Calculated properties

Li2Tl2US4 (space group C2/m) was studied in r2SCAN, where its m$_h$* along b equals 0.58 mₑ and its hole eff. mass (5° from c) equals 7.3 mₑ.

Pb2MnI6 (space group P-31m) was studied in r2SCAN+U+rVV10, where its in-plane (ab) hole effective mass equals 0.77 mₑ and its hole effective mass along the c axis equals 1.2 mₑ.

Within r2SCAN, Ca$_3$Sn$_2$S$_7$ (space group Pbam) is found to have a m$_h$* along a of 0.38 mₑ, a hole effective mass along the c axis of 5.1 mₑ and a m$_h$* along b of 12 mₑ.

K$_2$Tl$_2$MnCl$_6$ (space group C2/m) was studied in r2SCAN+U+rVV10, where its m$_h$* along b equals 2.7 mₑ, its m* of holes at 16° from the normal to (001) equals 3.0 mₑ and its hole effective mass at 16° from the a axis equals 17 mₑ.

Within r2SCAN+U, NiCrV4O12 (space group P1) is found to have a hole eff. mass (9° from c) of 1.4 mₑ, an effective mass of holes at 17° to the bc-plane normal of 6.7 mₑ and a m$_h$* normal to the ac plane of 28 mₑ.

C20H12N6O2 (space group P21/c) was studied in r2SCAN+rVV10, where its m$_h$* along b equals 1.0 mₑ and its m$_h$* along a equals 1.7 mₑ.

Within r2SCAN+rVV10, CsRb$_2$CuCl$_5$ (space group Ibam) is found to have a m$_h$* along b of 2.5 mₑ, a hole effective mass along the c axis of 4.2 mₑ and a m$_h$* along a of 33 mₑ.

TlCuUS$_3$ (space group Cmcm) was studied in r2SCAN, where its hole effective mass along the c axis equals 4.8 mₑ and its m$_h$* along a equals 8.0 mₑ.